DFT results

At the r2SCAN + spin-orbit coupling level, BaCu2O2 [I41/amd] shows a relaxation-time-normalized electrical conductivity of the undoped crystal at 900 K of 0.00059 ×10¹⁸ per Ω m s.
At the r2SCAN meta-GGA level, hexagonal La3NiGaS7 [P63] shows an average on-site force constant of La of 115 N/m, an average on-site force constant of Ni of 76 N/m, an average on-site force constant of Ga of 192 N/m and an average on-site force constant of S of 109 N/m.
According to r2SCAN meta-GGA, kyawthuite (bismuth antimonate) has a one-dimensional rms displacement of Bi atoms at 0 K of 0.032 Å, a one-dimensional rms displacement of Sb atoms at 0 K of 0.029 Å and a one-dimensional rms displacement of O atoms at 0 K of 0.055 Å.
At the r2SCAN + spin-orbit coupling level, mobile holes (h⁺) in monoclinic BaMo2TeO9 (remark: The holes are so heavy that they may hop rather than move in bands, which the calculation assumes) shows a thermoelectric power at room temperature and a carrier density of 1e+18 cm⁻³ of 721 uV/K, a thermoelectric power at room temperature and a carrier density of 1e+19 cm⁻³ of 523 uV/K, a thermoelectric power at room temperature and a carrier density of 1e+20 cm⁻³ of 325 uV/K and a thermoelectric power at room temperature and a carrier density of 1e+21 cm⁻³ of 133 uV/K.
At the r2SCAN + spin-orbit coupling level, monoclinic OsSi2 (osmium disilicide) [C2/m] (remark: The undoped crystal's own electrons and holes change the coefficient by 10 μV/K or more up to 10²⁰ per cm³ at 300 K, up to 10²⁰ at 600 K and up to 10²¹ at 900 K, and the second set's often at heavier doping and lower temperature too. Those values hang on the overlap, and on giving electrons and holes the same relaxation time. HSE06 gives these bands a gap of 0.24 eV) shows a Seebeck coefficient S of the undoped material in its most conductive direction at room temperature of 84 uV/K, a Seebeck coefficient S of the undoped material in its most conductive direction at 600 K of 99 uV/K, a Seebeck coefficient S of the undoped material in its most conductive direction at 900 K of 102 uV/K, a thermoelectric power of the undoped crystal along its second-best conducting axis at room temperature of -26 uV/K, a thermoelectric power of the undoped crystal along its second-best conducting axis at 600 K of -44 uV/K and a thermoelectric power of the undoped crystal along its second-best conducting axis at 900 K of -57 uV/K.
According to r2SCAN+rVV10 and r2SCAN, monoclinic Mg2ZnTe3 [Cc] has a most intense Raman peak of 59 cm-1, a % of total integrated Raman intensity in the dominant peak of 17, a Raman scattering efficiency of the most intense mode of 20 ×10⁻⁹ per cm per sr, a total Raman scattering efficiency S of 120 ×10⁻⁹ per cm per sr and an average electronic dielectric constant of 5.76.
At the r2SCAN + spin-orbit coupling level, negative charge carriers (e⁻) in tetragonal Li3AuO3 [P42/mnm] shows a thermoelectric power at 600 K and a carrier density of 1e+18 cm⁻³ of -726 uV/K, a thermoelectric power at 600 K and a carrier density of 1e+19 cm⁻³ of -528 uV/K, a thermoelectric power at 600 K and a carrier density of 1e+20 cm⁻³ of -332 uV/K and a thermoelectric power at 600 K and a carrier density of 1e+21 cm⁻³ of -148 uV/K.
According to HSE06 + spin-orbit coupling, mobile holes (h⁺) in trigonal ordered Cd0.5Zn0.5Se [P3m1] has a thermoelectric power at 900 K and a carrier density of 1e+18 cm⁻³ of 646 uV/K, a thermoelectric power at 900 K and a carrier density of 1e+19 cm⁻³ of 449 uV/K, a thermoelectric power at 900 K and a carrier density of 1e+20 cm⁻³ of 264 uV/K and a thermoelectric power at 900 K and a carrier density of 1e+21 cm⁻³ of 116 uV/K.
At the r2SCAN meta-GGA level, tetragonal LaPdCuGe2 [I-4m2] shows a total e–ph coupling constant of 0.39, a partial λ of the lowest three phonon branches relative to λ_tot of 39 %, a superconducting transition temperature of 0.19 K, an anisotropic superconducting transition temperature of 0.20 K, a McMillan Tc of 0.22 K and an Allen–Dynes Tc of 0.22 K.
At the r2SCAN + spin-orbit coupling level, mobile holes (h⁺) in cubic vacancy-ordered double perovskite rubidium hexaiodostannate (remark: The undoped crystal's own electrons and holes change the coefficient by 10 μV/K or more up to 10¹⁹ per cm³ at 300 K, up to 10²⁰ at 600 K and up to 10²⁰ at 900 K, and the second set's often at heavier doping and lower temperature too. Those values, of which some even have their sign reversed, hang on the gap, and on giving electrons and holes the same relaxation time. r2SCAN usually makes a gap too narrow. HSE06 gives these bands a gap of 0.56 eV) shows a thermoelectric power at 900 K and a carrier density of 1e+18 cm⁻³ of -70 uV/K, a thermoelectric power at 900 K and a carrier density of 1e+19 cm⁻³ of -47 uV/K, a thermoelectric power at 900 K and a carrier density of 1e+20 cm⁻³ of 163 uV/K and a thermoelectric power at 900 K and a carrier density of 1e+21 cm⁻³ of 139 uV/K.
At the r2SCAN+rVV10 and r2SCAN level, orthorhombic ordered Mg0.5Hg0.5Te [Pmn21] shows an elastic stiffness C11 of 63.4 GPa, an elastic stiffness C12 of 24.3 GPa, an elastic stiffness C13 of 36.4 GPa, an elastic stiffness C22 of 60.5 GPa, an elastic stiffness C23 of 34.9 GPa and an elastic stiffness C33 of 50.6 GPa.
According to r2SCAN meta-GGA, trigonal AgTaTeO6 [P-31c] has a first moment of the normalized silver partial phonon density of states of 72 cm-1, a first moment of the normalized tantalum partial phonon density of states of 159 cm-1, a first moment of the normalized tellurium partial phonon density of states of 244 cm-1 and a first moment of the normalized oxygen partial phonon density of states of 459 cm-1.